DFT results

Compound; System; Theory; Result
gaseous Mo(CO)4(NMe3); name: tetracarbonyl(trimethylamine)molybdenum; ωB97X-D3(BJ); energy of zero-point vibrations 4.281 eV
gaseous As(SiH3)⁻; doublet, anion of: (silyl)arsenic; ωB97X-D3(BJ); "energy of zero-point vibrations 0.643 eV; lowest vibrational frequency in the harmonic approximation 385 cm⁻¹; ω_max (harmonic) 2108 cm⁻¹"
gaseous MgCl(SH)⁺; doublet, cation of: chloro(sulfanyl)magnesium; ωB97X-D3(BJ); energy of zero-point vibrations 0.258 eV
gaseous P(tBu)⁺; doublet, rearranged, cation of: (tert-butyl)phosphorus; ωB97X-D3(BJ); energy of zero-point vibrations 3.215 eV
gaseous RhCp(CO)(N2)⁺; doublet, cation of: carbonyl(cyclopentadienyl)(dinitrogen)rhodium; ωB97X-D3(BJ); energy of zero-point vibrations 2.761 eV
gaseous Ta(GeH3)Cl4⁻; doublet, anion of: tetrachloro(germyl)tantalum; ωB97X-D3(BJ); energy of zero-point vibrations 0.746 eV
gaseous Si(OMe)3⁺; singlet, cation of: trimethoxosilicon; ωB97X-D3(BJ); energy of zero-point vibrations 3.550 eV
gaseous B(vinyl)2⁺; singlet, cation of: divinylboron; ωB97X-D3(BJ); energy of zero-point vibrations 2.417 eV
gaseous CFI⁺; doublet, cation of: fluoroiodomethylene; ωB97X-D3(BJ); energy of zero-point vibrations 0.154 eV
gaseous ZnCpMe⁺; doublet, rearranged, cation of: (cyclopentadienyl)(methyl)zinc; ωB97X-D3(BJ); energy of zero-point vibrations 3.215 eV
gaseous [(AlI3)2]⁻; doublet, rearranged, anion of: aluminium triiodide dimer; ωB97X-D3(BJ); "energy of zero-point vibrations 0.174 eV; lowest vibrational frequency in the harmonic approximation 16 cm⁻¹; ω_max (harmonic) 410 cm⁻¹"
gaseous SeH(SiH3); name: hydrido(silyl)selenium; ωB97X-D3(BJ); "energy of zero-point vibrations 0.906 eV; lowest vibrational frequency in the harmonic approximation 172 cm⁻¹; ω_max (harmonic) 2490 cm⁻¹"